DFT results

| Formula | Space group | System | Functional | Remark | Result |
|---|---|---|---|---|---|
| ZrRh3Ge2 | P63/mmc | (10-10) surface, 3.7 Å film | r2SCAN | - | mean nearest-neighbour (NN) spacing 2.490 Å; film thickness measured between the outermost atomic centers 2.337 Å; smallest interatomic separation 2.397 Å |
| rhombohedral Mn₅O₈ | R3̄m | neutral manganese vacancy (site 1 of 3), 26-atom simulation cell | HSEsol | - | net spin magnetic moment per cell 31 μ_B; largest atomic spin magnetic moment 4.189 μ_B |
| trigonal Y₅As₃ | P3̄1m | lead on the arsenic site, 1 of 18 replaced | r2SCAN | - | unit-cell edge length a 8.533 Å; unit-cell parameter c 6.152 Å; average of the 11 shortest interatomic distances from the doping site 3.240 Å; ΔV/V (per-atom volumes) 1.261 % |
| orthorhombic Sr₂Zn₃InAl₄ | C222 | gallium on the zinc site (4-fold site), 1 of 9 replaced | r2SCAN | - | density of states within about 0.4 eV of the Fermi energy 0.303 states/eV per atom |
| kotulskite (PdTe) | P63/mmc | (10-10) surface, 10.8 Å film | SCAN+rVV10 | - | electron work function 4.86 eV |
| trigonal LiBaBiCl₆ | P312 | - | r2SCAN | - | bulk elastic modulus 25 GPa |
| (100) monoclinic SnTaO₃ surface | C2 | slab thickness = 5.2 Å | PBEsol | - | calculated energy band gap 1.16 eV |
| (010) monoclinic Sr₄SbBr₅ surface | C2/m | slab thickness = 9.2 Å | BEEF-vdW | - | CBM depth below vacuum 3.12 eV |
| AgHg2AlSe4 | I-42m | (100) surface, 15.0 Å film | rMS-RPBEl | - | CBM depth below vacuum 4.94 eV |
| NbMo4 | - | (010) film, about 9 Å thick ({110} on the underlying cubic axes), with W for the outermost Mo | PBEsol | - | electron work function 4.82 eV |
| monoclinic ordered Hg₀.₄Zn₀.₅Cd₀.₁S₀.₆Te₀.₄ | Cm | - | r2SCAN+SOC | doubtful: it includes the strain energy of another functional's geometry | ΔH_mix relative to Hg₂Cd₃S₃Te₂ (R3m) and Hg₂Zn₃S₃Te₂ (R3m) -2.229 meV atom⁻¹ |
| hexagonal ordered Cs₂.₅K₀.₅Bi | P6̄m2 | sodium on the potassium site, 1 of 4 replaced | PBEsol | - | substitution energy E_sub 0.16 eV |
| CuNb₂O₆ | - | thin (100)-oriented layer, roughly 11 angstroms thick, using the ordered phase's crystallographic axes | PBEsol | not the ground state | net magnetization 0.11 Bohr magnetons per atom |
| monoclinic MnPSe₄ | C2/m | isolated sheet, 1L nanosheet | r2SCAN+rVV10 | doubtful: it includes the strain energy of another functional's geometry | formation enthalpy -0.26 eV per atom |
| rhombohedral Na₂AgSbBr₆ | R3 | neutral bromine vacancy (site 2 of 2), 30 atoms per supercell, pure elements as reference | PBEsol | - | defect formation energy 2.45 eV |
| rhombohedral Sc₂Se₃ | R3̄m | isolated sheet, 1L nanosheet | r2SCAN+D3(BJ) | - | CBM depth below vacuum 4.87 eV |